First-principles data

crystal & symmetry & system & method & remark & formation energy [eV] \\
\hline
SrTiO3 & P63/mmc & neutral vacant Ti site (Va_Ti) (site 1 of 2), 30-site supercell, all Δμ = 0 relative to the elemental phases & SevenNet-0 (machine-learned potential) & - & 13.23 \\
KInS2 & R-3m & neutral interstitial F atom (F_i), 28-site supercell, all Δμ = 0 relative to the elemental phases & r2SCAN & doubtful: it includes the strain energy of another functional's geometry & -1.28 \\
C15 CaAl2 & Fd-3m & neutral vacant Ca site (Va_Ca), Al-rich environment, 24 atoms per supercell & PBEsol & doubtful & 1.28 \\
Pb2HfTiO6 & Pmm2 & neutral Pb self-interstitial (Pb_i), 30-site supercell, all Δμ = 0 relative to the elemental phases & AM05 & doubtful: it includes the strain energy of another functional's geometry & 6.69 \\
InGaO3 & R32 & neutral vacant Ga site (Va_Ga), 40-site supercell, all Δμ = 0 relative to the elemental phases & PBEsol & - & 9.40 \\
ordered Sc0.8Al0.2N & C2/m & neutral vacant N site (Va_N) (next to 1 Al and 5 Sc), 30-site supercell, all Δμ = 0 relative to the elemental phases & r2SCAN & - & 3.95 \\
Si4C3Ge & P-4m2 & neutral antisite Si on the Ge sublattice (Si_Ge), 32-site supercell, all Δμ = 0 relative to the elemental phases & PET-MAD-S 1.6 (machine-learned potential) & - & -0.27 \\
CSi3 & P3m1 & neutral C self-interstitial (C_i), Si-rich environment, 36 atoms per supercell & r2SCAN & - & 0.05 \\